Simulation summary

Q: What does r2SCAN ΔSCF on r2SCAN+rVV10 geometries give for a C atom (bonded to O and Co, and to O of the surface) of intact adsorbed dicobalt hexacarbonyl tert-butylacetylene on bare m-HfO2(-111) surface (areal coverage of 0.76 per square nanometer) (remark: its lab check passed, but had no case like this; at best metastable, as a reacted form is lower; less sure, as electrons probably drifted into a level that the hole pulls down)?
A: The EB(C 1s) (adsorbate-free surface E_vac = 0, calibrated to one experimental line) is 292.28 eV.

Q: What does HSE06 ΔSCF on r2SCAN+rVV10 geometries give for a C atom (in a molecule with no bond to the surface; bonded to H and 2 C; one of 2 alike) of intact adsorbed Ni(acac)2 on α-cristobalite SiO2(101) surface with 4.9 single silanol groups per nm² (areal coverage of 0.61 per square nanometer) (remark: its lab check passed, but had no case like this)?
A: The EB(C 1s) (adsorbate-free surface E_vac = 0, calibrated to one experimental line) is 289.97 eV.

Task: estimate the r2SCAN ΔSCF on r2SCAN+rVV10 geometries result for a C atom (in C6H5CoO; bonded to H, 2 C and Co; one of 5 alike) of the adsorbed product of the step CoCp(CO)2 → Co(C5H5)(CO)* + CO* on clean TiN(100) surface (areal coverage of 0.86 per square nanometer) (remark: its lab check passed, but had no case like this; the product may have lower forms).
Answer: C 1s BE (vs. EF, one-point calibration to experiment) 284.68 eV

Task: estimate the r2SCAN ΔSCF on r2SCAN+rVV10 geometries result for a C atom (bonded to O and 2 C) of intact adsorbed acetylacetone (enol) on bare β-Ga2O3(010) (coverage 0.73 per nm²) (remark: its lab check passed, but had no case like this; the surface is metastable, as it has a lower form; at best metastable, as a reacted form is lower; a bond of the surface opens; less sure, as electrons probably drifted into a level that the hole pulls down).
Answer: EB(C 1s) (adsorbate-free surface E_vac = 0, calibrated to one experimental line) 292.84 eV

Task: estimate the HSE06 ΔSCF on r2SCAN+rVV10 geometries result for a C atom (bonded to 2 O and C) of intact adsorbed acetic acid on bare amorphous Al2O3 (coverage 0.90 per nm²) (remark: one small patch, and a learned potential made the glass; at best metastable, as a reacted form is lower; less sure, as electrons probably drifted into a level that the hole pulls down).
Answer: EB(C 1s) (adsorbate-free surface E_vac = 0, calibrated to one experimental line) 296.19 eV

Q: What does PBEsol ΔSCF on r2SCAN+rVV10 geometries give for a C atom (bonded to O, and to O and Zn of the surface) of intact adsorbed CO on hydroxylated (0001) slab of wurtzite ZnO (bridging OH: 5.6 nm⁻²) (areal coverage of 0.92 per square nanometer) (remark: the slab has an unscreened polarization field; the slab's own field lowers the top's lines by roughly 0.2 eV against the substrate's; a bond of the surface opens)?
A: The EB(C 1s) (adsorbate-free surface E_vac = 0, calibrated to one experimental line) is 290.11 eV.

Q: What does PBEsol ΔSCF on r2SCAN+rVV10 geometries give for a C atom (in C6H18HfN3; bonded to 3 H and N; one of 6 alike) of the adsorbed product of the step Hf(NMe2)4 → Hf(NMe2)3* + NMe2* on clean InAs(110) surface (areal coverage of 0.64 per square nanometer) (remark: its lab check passed, but had no case like this; the product may have lower forms)?
A: The EB(C 1s) (adsorbate-free surface E_vac = 0, calibrated to one experimental line) is 290.32 eV.

Q: What does PBEsol ΔSCF on r2SCAN+rVV10 geometries give for a C atom (in C4H13N2OTi; bonded to 3 H and N; one of 4 alike) of the adsorbed product of the step O-Ti(NMe2)3* + OH → O-Ti(NMe2)2(OH)* + NMe2 (earlier: Ti(NMe2)4 binds at O-H and loses NMe2 as HNMe2) on hydroxylated anatase TiO2(001) surface (4.7 terminal OH/nm²) (areal coverage of 0.78 per square nanometer) (remark: its lab check passed, but had no case like this; the real surface's full reconstruction is left out; the product may have lower forms)?
A: The EB(C 1s) (adsorbate-free surface E_vac = 0, calibrated to one experimental line) is 290.46 eV.